Simulation summary

- wurtzite AlN co-doped with Mg (16.7% of cation sites) and Ti (16.7% of cation sites), (0001)-oriented film at -1% biaxial strain, single Al₃₂Mg₈Ti₈N₄₈ special quasirandom structure: r2SCAN meta-GGA (remark: not checked against measurements) a lattice parameter 3.157 Å, lattice parameter c 5.059 Å
- amorphous SiO₂ with 4.1×10¹⁴ OH/cm², reaction O-[C2H6ClSi]* + HfCl4 → O-HfCl3* + [C2H6ClSi]Cl at a full inhibitor layer of dichlorodimethylsilane (bound by SiMe2Cl2 + H* → SiC2H6Cl* + HCl; 2.8 per nm²), cell footprint 1.45 nm², gas pressure set to 10 Pa: transition-state theory on r2SCAN+rVV10 (remark: not checked against measurements; one patch of a glass that a learned potential made; the slab has a lower form; with estimated vibrations) log10 of the prefactor of the reaction from the adsorbed state in s⁻¹ at 250 °C 13.1, log10(k/s⁻¹) from the adsorbed state at 250 °C -5.8
- amorphous InGaZnO4 of low density (5.24 g/cm³), O atom (bonded to 1 In, 1 Ga and 1 Zn at 1.83 to 2.04 Å), defect-free, quenched sample 8: HSE06 on r2SCAN geometries (remark: such values missed their lab check; a learned potential made the glass) ¹⁷O QCC (C_Q) 6.29 MHz
- gas-phase reaction FeCpCl(CO)2 → FeCp(CO)2 + Cl: a collision-limit estimate on ωB97M(2)//PBE0-D3(BJ) (remark: not checked against measurements) log10 of an upper bound on the high-pressure rate constant in s⁻¹ at 200 °C -17.8, log10 of an upper bound on the high-pressure rate constant in s⁻¹ at 300 °C -11.7, log10 of an upper bound on the high-pressure rate constant in s⁻¹ at 400 °C -7.4
- tetragonal (P42/nmc) HfO2 with Lu on 6.25% of the cation sites and Ta on 6.25% of the cation sites, stress-free, one quasi-random Hf28Lu2Ta2O64 cell: r2SCAN+rVV10 (remark: the tetragonal cell is distorted, and is tetragonal only on average) O effective coordination number 3.2, mean bond length around O 2.127 Å
- P-doped amorphous SiO2 (PSG) with eight Si atoms for every P atom (simulation cell Si₃₂P₄O₇₄), one CO2 molecule, at rest in the lowest-energy site of one cell, centered 2.64 Å from the nearest atom of the pristine glass, shortest contact C–O 2.68 Å: r2SCAN+rVV10 (remark: the glass is a bond-switching model) net charge of the molecule from Bader analysis -0.02 e, maximum intramolecular bond length d_max 1.168 Å, max. glass-atom displacement 0.12 Å, deformation energy of the glass 0.03 eV
- CaF₂ (Fm3̄m), interstitial Mg atom, μi = μi(pure element) for every species: HSE06 hybrid DFT (remark: a lower state may be missing; the guest may have taken a host atom's site; not checked against measurements) defect formation energy at the valence band maximum (q = 0) 5.85 eV
- freestanding (100)-oriented tetragonal Hf₀.₅Zr₀.₅O₂ (P42/nmc) thin film with a thickness of 8 cation layers, indexing cell: 3.6 × 3.6 × 5.2 Å, cation order: alternating Hf/Zr planes, biaxial strain: +1.5%, adsorbates: none: LDA on r2SCAN+rVV10 geometries (remark: not checked against measurements; the film left that phase as it relaxed, and what it became depends on the search) surface excess energy per unit area, averaged over both sides and referenced to the equally strained crystal 1.461 J/m2, formation energy from unstrained monoclinic (P21/c) bulk 554.7 meV per cation, size of the vacuum-level shift from one face to the other 0.00 eV
- Ta-substituted 2H-MoSe₂ (P63/mmc, 4.17% of Mo replaced, N_Ta = 6.7×10²⁰ cm⁻³), bulk layered material, ordered neutral dopants, lattice constants fixed at pristine r2SCAN+rVV10 values, SOC neglected: TASK on r2SCAN+rVV10 geometries (remark: the same calculation in HSE06 missed its lab check) calculated carrier-induced bandgap shift at matched hole density (undoped host, uniform neutralising background) 0.006 eV
- BHOC(CH₃)(CHC(CH₃)(O))* → BOC(CH₃)(CHC(CH₃)(O))* + H* on Ir(211): harmonic transition-state theory on RPBE//rev-vdW-DF2 log10(kf/s⁻¹) at 200 °C 10.4, log10(kf/s⁻¹) at 300 °C 10.9, log10(kf/s⁻¹) at 400 °C 11.3, log10 of the site-normalized backward rate constant in s⁻¹ at unit coverages, 300 °C 1.5
- Ru atom inserted into amorphous Si₂N₂O, q = -1, ensemble mean over amorphous models, lowest-energy site in each: r2SCAN meta-GGA (remark: a learned potential made the glass; the guest binds to a flaw of the glass in some cells) Ru Bader charge -0.38 e, net spin moment 1 Bohr magnetons
- monoclinic (P21/c) phase of ZrO₂ doped with Si at 6.25% of cation sites in a planar arrangement filling adjacent cation layers in sequence, perpendicular to the polar phase's c axis, σ = 0, Zr₃₀Si₂O₆₄ supercell: HSE06 hybrid DFT (remark: not checked against measurements) calculated band gap Eg (counting any defect levels) 5.45 eV
- one Zr atom on free-standing graphene with a divacancy whose 4 rim atoms are replaced by O, where it lands: r2SCAN+rVV10 Zr Bader charge 2.30 e, site-projected moment of Zr (Hirshfeld scheme) 0.00 Bohr magnetons, net spin moment 0 Bohr magnetons, shortest Zr-O distance 2.01 Å, shortest Zr-C distance 2.22 Å
- hexagonal close-packed Ru, substitutional vanadium: r2SCAN meta-GGA (remark: the same calculation in PBEsol missed its lab check) relaxation volume -0.4 Å3, dE_f/dε for biaxial strain in the (001) plane, tension positive 20 meV/%, strain coefficient of the formation energy for uniaxial stress along [100], tension positive 7 meV/%
- the gas-phase dissociative electron attachment e⁻ + SiCl3(NH2) → SiCl2(NH2) + Cl⁻: r2SCAN-D4//ωB97X-D3(BJ) (remark: not checked against measurements) thermochemical threshold at 0 K 1.04 eV
- a-InGaZnO (In:Ga:Zn = 5:1:3), O atom (bonded to 3 In and 1 Zn; 3.13 Å from the defect) at an O vacancy holding one H (charge -1; as H on metal; the missing O was bonded to 2 In, 1 Ga and 1 Zn; nearest metals In at 1.8 Å, In at 1.9 Å, In at 2.7 Å, In at 3.3 Å and Ga at 3.6 Å): HSE06 on r2SCAN geometries (remark: such values missed their lab check; a learned potential made the glass; it may ionize in a larger cell; metals trap two of the electrons, and in HSE06 such forms are almost never as stable as charge +1) ¹⁷O QCC (C_Q) 2.29 MHz
- amorphous In-Ga-Zn oxide (In:Ga:Zn = 2:1:1), O atom (bonded to 3 In; 3.04 Å from the defect) at interstitial H (charge -1; as H on metal; nearest metals Ga at 1.8 Å, In at 2.0 Å, Zn at 2.5 Å, In at 3.1 Å and Ga at 3.2 Å): r2SCAN meta-GGA (remark: not checked against measurements; a learned potential made the glass; usually not the lowest form at this charge; without the cell's charged background, about 0.2 eV higher per unit of positive charge; with the core hole its sign may differ) initial-state contribution to the O 1s binding energy shift from the average over O atoms in the defect-free film -0.24 eV, O 1s BE shift (initial state only, same atom, defective minus pristine) -0.07 eV
- m-ZrO₂, Kᵢ migration, path: the lowest for long-range travel along one line, charge +1: r2SCAN meta-GGA (remark: not checked against measurements) migration energy 2.08 eV
- gaseous MnCp⁻, sextet, anion of: (cyclopentadienyl)manganese: ωB97X-D3(BJ) centre-to-ligand Mn–C distance 2.754 Å
- SrTiO₃ (perovskite, 4 f.u. cell, 1 La in place of Sr, 1 Al in place of Ti), lowest-energy config. found, film: (001), biaxial strain: +1%, SG P1, axes: pseudocubic with a ≤ b, single domain, const. strain, T = 0 K: r2SCAN+rVV10 with PBEsol's Born charges and ε∞ (remark: this method missed its lab check; for one orientation of the dopants; the cell is polar, so this may be a frozen ferroelectric's response; r2SCAN+rVV10 missed a lab check of how strain shifts anatase's soft mode; omits the quantum motion that keeps real SrTiO3 non-polar) out-of-plane induced polarization at 1 MV/cm (softer sense) 4.95 μC/cm2, capacitive energy density at 1 MV/cm (E ⊥ film plane, softer bias direction) 2.46 J/cm³
- an O vacancy with added N near the interface of amorphous Al2O3 on amorphous InGaZnO4, 0.2 Å into the amorphous InGaZnO4 from interface 1: HISS (remark: one site in one model; not checked against measurements) binding energy Eb referenced to an isolated N atom, positive for a bound state, with the defect charge unchanged at +1 3.40 eV, binding energy Eb referenced to an isolated N atom, positive for a bound state, with the defect charge unchanged at 0 3.69 eV, binding energy Eb referenced to an isolated N atom, positive for a bound state, for the Fermi level at the conduction band minimum of amorphous InGaZnO₄ 4.34 eV
- 2×1 reconstruction of the clean Si(001) surface, reaction SiH3Cl(g) → SiH2Cl* + H* (dissociative adsorption; SiH2Cl goes to the Ge atom and H to the Si atom) at neighbouring atoms of two dimers in one row (bare Si and bare Ge), lateral cell area of 2.36 nm²: r2SCAN+rVV10 TS distance between the Si and Ge atoms that become bonded 2.73 Å, TS distance between the H and Si atoms that become bonded 1.72 Å, transition-state interatomic distance of the Si–H bond broken in the reaction 1.70 Å, lower bound on the size of the imaginary frequency along the reaction coordinate at the TS 117 cm⁻¹
- monoclinic HfO2 (P21/c), vacancy of O, charge -1, spin 1/2, on the O site with 4 Hf at a mean 2.20 Å, about C1 symmetry: r2SCAN on HSE06 geometries net unpaired spin on all hafnium atoms combined 0.70 electrons, net unpaired spin on all oxygen atoms combined 0.30 electrons
- PdCoO₂ delafossite, cell and coordinates from the r²SCAN meta-GGA: LAK (ρ₀λ)_a, constant mean free path 15.7 ×10⁻¹⁶ Ω m², ρ₀λ product along c (constant mean free path approximation) 3190 ×10⁻¹⁶ Ω m², ρλ (constant λ, from direction-averaged σ) 23.5 ×10⁻¹⁶ Ω m²